At the HSE06 on r2SCAN geometries level, a Zn atom (bonded to 4 O; 2.58 Å from the defect) at an O vacancy holding two H (charge +2; as one H on metal and a hydroxyl; the missing O was bonded to 1 Ga and 3 Zn; nearest metals Zn at 1.8 Å, Zn at 1.9 Å, Zn at 2.7 Å, Ga at 3.1 Å and In at 3.4 Å) in amorphous InGaZnO4 (remark: such values missed their lab check; a learned potential made the glass) shows a quadrupole coupling C_Q of ⁶⁷Zn of 36.9 MHz. According to LAK on r2SCAN geometries, a Zn atom (neighbours O at 1.91, 1.96 and 2.01 Å; H at 1.71 Å; nearest metal Zn at 2.89 Å; 1.71 Å from the defect) at interstitial H (charge -1; as H on metal; nearest metals Zn at 1.7 Å, In at 1.8 Å, In at 2.7 Å, Zn at 3.3 Å and In at 3.4 Å) in amorphous In-Ga-Zn oxide (In:Ga:Zn = 1:3:6) (remark: such values missed their lab check; a learned potential made the glass; usually not the lowest form at this charge; the sign means little, as η is near 1) has a quadrupole coupling C_Q of ⁶⁷Zn of 19.7 MHz and a field-gradient asymmetry η of 0.96. According to HSE06 on r2SCAN geometries, a Zn atom (neighbours O at 1.87, 2.03 and 2.24 Å; H at 1.60 Å; nearest metal Ga at 2.69 Å; 1.6 Å from the defect) at interstitial H (charge -1; as H on metal; nearest metals Zn at 1.6 Å, Zn at 1.7 Å, Zn at 2.9 Å, Ga at 3.2 Å and In at 3.5 Å) in amorphous oxide with a metal composition of In:Ga:Zn = 1:1:4 (remark: such values missed their lab check; a learned potential made the glass; usually not the lowest form at this charge; includes a lasting rearrangement of the glass) has a quadrupole coupling C_Q of ⁶⁷Zn of 31.9 MHz and a field-gradient asymmetry η of 0.86. According to LAK on r2SCAN geometries, a Zn atom (bonded to 3 O; to 4 O without the defect; 1.50 Å from the defect) at an O vacancy (charge 0; the missing O was bonded to 1 Ga and 3 Zn; nearest metals Zn at 1.5 Å, Ga at 1.7 Å, Zn at 1.8 Å, Zn at 2.5 Å and Ga at 3.3 Å) in amorphous oxide of Ga and Zn in the atomic ratio 1:1 (remark: such values missed their lab check; a learned potential made the glass) has a quadrupole coupling C_Q of ⁶⁷Zn of 17.1 MHz.